According to r2SCAN meta-GGA, EuInPt<sub>4</sub> (F-43m, no. 216) has an elastic stiffness constant C<sub>11</sub> of 217 GPa, an elastic stiffness constant C<sub>12</sub> of 131 GPa and an elastic stiffness constant C<sub>44</sub> of 66.6 GPa.